DFT results

| Formula | System | Theory | Remark | Result |
|---|---|---|---|---|
| densified a-SiO2 | reaction Si-O + H2 → Si-H + H-O of one molecule with one Si-O bond, scission of a representative 1.62 Å bond, with 4 O around the attacked silicon and 2 Si subtending 137° at the leaving oxygen | r2SCAN+rVV10 | this method missed its lab check on reaction energies; the glass is a bond-switching model | reaction energy (from the free gas and the empty glass, negative if favourable) 2.05 eV |
| dimerized Si0.5Ge0.5(100)-(2×1) with all dimer atoms singly capped by fluorine | etch step (*Ge)(*Si)(*SiF)GeF + F2(g) → (*Si)(*SiF)GeF2 + *GeF (F2 breaking the Ge-Ge back bond), Ge with F at 1.75 Å, Si at 2.40 and 2.47 Å and Ge at 2.43 Å in the initial state, 2.43 Å bond ruptured, 1.22 nm² per cell | HSE06-D3(BJ)//r2SCAN+rVV10 | not checked against measurements; one random arrangement of the alloy | reaction energy (from the separated reactants to the product) -5.37 eV |
| the reaction Si3H8* → SiH3SiH2SiH2* + H* on Si-terminated IrSi(011) (axes b < a < c) precovered with 4.4 PF3 per nm² | 1.57 nm² cell | optB88-vdW//rev-vdW-DF2 | not checked against measurements | reaction energy (each species adsorbed separately) -0.42 eV |
| reaction Ir(EtCp)(chd)* + H* → Ir(chd)* + EtCpH* on Ir(211) | EtCpH: 1-ethylcyclopentadiene, chd: 1,3-cyclohexadiene | r2SCAN+rVV10//rev-vdW-DF2 | this method puts whole depositions too far uphill; an adsorbate's ring lies on the surface, and has nearly left its metal | reaction energy (each species adsorbed separately) -1.08 eV |
| amorphous GeSe2 network | reaction Se-Se + H2S → Se-SH + H-Se of one molecule with one Se-Se bond, one 2.35 Å bond taken as representative, with the attacked Se bonded to 1 Se and 1 Ge and the leaving Se bonded to 1 Se and 1 Ge at an angle of 94° to the bond | PBE0-D3(BJ) on r2SCAN+rVV10 geometries | the same calculation in r2SCAN+rVV10 missed its lab check on reaction energies; a learned potential made the glass | reaction energy (from the free gas and the empty glass, negative if favourable) 0.01 eV |
| dissociation of adsorbed CH3CHCHC into adsorbed CH2CHCHC and H on Ni/Si-terminated NiSi(010) (b < a < c setting) | - | r2SCAN+rVV10//rev-vdW-DF2 | not checked against measurements | reaction energy (each species adsorbed separately) -0.09 eV |
| reaction ZrCp2Cl2* + Al(CH3)3* → ZrCp2Cl* + Al(CH3)3Cl* on Al-terminated D023-ZrAl3(110) | - | optB88-vdW//rev-vdW-DF2 | this method puts whole depositions too far uphill | reaction energy (each species adsorbed separately) 0.05 eV |
| bixbyite-structure In2O3(111) fluorinated to 3.4 F per nm² | ligand transfer F* + Hacac → acac* + HF, which hands acac to a top In atom (originally bonded to 3 O and 3 F), cell area 1.78 nm² | RPBE//r2SCAN+rVV10 | not checked against measurements; the ligand ends on another atom | reaction energy (from the separated reactants to the separated products) 0.62 eV |
| decomposition of SiI3CH3* to CH3* + SiI3* on the Si-terminated (10-11) facet of hexagonal-phase MoSi2 | - | RPBE//rev-vdW-DF2 | not checked against measurements; the surface itself rearranges; an adsorbate has partly split | reaction energy (each species adsorbed separately) -0.22 eV |
| ring opening of adsorbed cyclo[CCCHCHCH] to adsorbed CHCHCHCC on Al-terminated Ni2Al3(10-11) | - | RPBE//rev-vdW-DF2 | not checked against measurements | reaction energy (each species adsorbed separately) 0.62 eV |
| reaction Ru(acac)2* + H* → Ru(acac)* + Hacac* on Al/Ru-terminated RuAl(110) | Hacac: acetylacetone (enol), acac: acetylacetonate | r2SCAN+rVV10//rev-vdW-DF2 | this method puts whole depositions too far uphill; the slab's lower magnetic state isn't used | reaction energy (each species adsorbed separately) 0.83 eV |
| hydroxylated m-HfO2(-111) (2.3 terminal OH, 2.3 bridging OH and 2.3 H2O nm⁻²) | reaction O-H* + Hf(NEtMe)4 → O-Hf(NEtMe)3* + HNEtMe (first ligand exchange), simulation cell of area 1.31 nm² | rev-vdW-DF2//r2SCAN+rVV10 | not checked against measurements | reaction energy (from the separated reactants to the separated products, at the best site found) -1.96 eV; reaction energy (from the separated reactants to the adsorbed products, before desorption) -1.35 eV |
| SiHCl3* → SiHCl2* + Cl* reaction on Ni-precovered (22.9 Ni/nm²), Ni-terminated δ-Ni2Si(100) with axes b < a < c | A = 1.05 nm² | RPBE//rev-vdW-DF2 | not checked against measurements; an adsorbed state may be short-lived; it may split as it lands | reaction energy (each species adsorbed separately) -1.92 eV |
| Ge(111) covered by 1 ML H (one per top Ge atom) | etch step (*Ge)2GeF2 + F(g) → (*Ge)GeF3 + *Ge• (F• breaking the Ge-Ge back bond; once the site has reacted with 1 HF), cell area 1.25 nm² | rev-vdW-DF2//r2SCAN+rVV10 | not checked against measurements | reaction energy (from the separated reactants to the product, at the best site found) -3.64 eV |
| the reaction Ni(CH2CHCH2)(Cp)* → Ni(CH2CHCH)(Cp)* + H* on Al-terminated NiAl(100) | - | optB88-vdW//rev-vdW-DF2 | this method puts whole depositions too far uphill | reaction energy (each species adsorbed separately) -0.43 eV |
| SiH3Cl* → SiH2Cl* + H* on Si-terminated TaSi2(10-12) with 11.8 Si/nm² preadsorbed | A = 1.53 nm² | r2SCAN+rVV10//rev-vdW-DF2 | not checked against measurements | reaction energy (each species adsorbed separately) -1.33 eV |
| elementary step HCOOH* → HCO* + OH* over Mo(110) in the presence of 4.5 preadsorbed N(CH3)2 species per nm² | A = 1.12 nm² | rev-vdW-DF2 | not checked against measurements; the layer rearranges into a higher form than its reference, and a lower one may exist | reaction energy (each species adsorbed separately) -1.40 eV |
| amorphous As2Se3 network | reaction As-Se + NH3 → As-NH2 + H-Se of one molecule with one As-Se bond, scission of a representative 2.5 Å bond, with 3 Se around the attacked arsenic and 2 As subtending 88° at the leaving selenium | PBE0-D3(BJ) on r2SCAN+rVV10 geometries | the same calculation in r2SCAN+rVV10 missed its lab check on reaction energies; a learned potential made the glass; the attacked bond doesn't fully break | reaction energy (from the free gas and the empty glass, negative if favourable) 1.08 eV |
| reaction Rh(EtCp)(cod)* → Rh(cyclo[C(CHCH3)CHCHCHCH])(cod)* + H* on Rh(211) | cod: 1,5-cyclooctadiene | rev-vdW-DF2 | this method puts whole depositions too far uphill; an adsorbate's ring lies on the surface, and has nearly left its metal; a bond is so stretched that an adsorbate may be little more than its pieces | reaction energy (each species adsorbed separately) -1.14 eV |
| amorphous InGaZnO4 | reaction In-O + HBr → In-Br + H-O of one molecule with one In-O bond, at one 2.19 Å bond picked for a low transition state, with the attacked In bonded to 6 O, and the leaving O to 1 Zn and 3 In at angles of 93°, 98° and 128° to the bond | PBE0-D3(BJ) on r2SCAN+rVV10 geometries | the same calculation in r2SCAN+rVV10 missed its lab check on reaction energies; a learned potential made the glass; other bonds change too; the search is unsure in glasses with a metal; the molecule falls apart with no barrier; the attacked bond doesn't fully break | reaction energy (from the free gas and the empty glass, negative if favourable) -0.03 eV |
| reaction Ta((CH3)3CN)(N(CH3)2)3(NH2)* → Ta((CH3)3CN)(N(CH3)2)3* + NH2* on N-terminated ε-TaN(10-11) | - | optB88-vdW//rev-vdW-DF2 | this method puts whole depositions too far uphill | reaction energy (each species adsorbed separately) -1.22 eV |
| amorphous HfSiO4 network | reaction Si-O + CH3OH → Si-OCH3 + H-O of one molecule with one Si-O bond, 3 typical bonds, averaged | r2SCAN on r2SCAN+rVV10 geometries | the same calculation in r2SCAN+rVV10 missed its lab check on reaction energies; a learned potential made the glass; the search is unsure in glasses with a metal; at some sites the attacked bond doesn't fully break | reaction energy (from the free gas and the empty glass, negative if favourable) 1.22 eV |
| H2O* → OH* + H* step on the (001) face of Al/Cu-terminated η2-CuAl, indexed with b < c < a | - | RPBE//rev-vdW-DF2 | not checked against measurements | reaction energy (each species adsorbed separately) -0.77 eV |
| the reaction SiClCH3* → SiCH3* + Cl* on Si-terminated Mo5Si3(110) | - | optB88-vdW//rev-vdW-DF2 | not checked against measurements | reaction energy (each species adsorbed separately) -0.34 eV |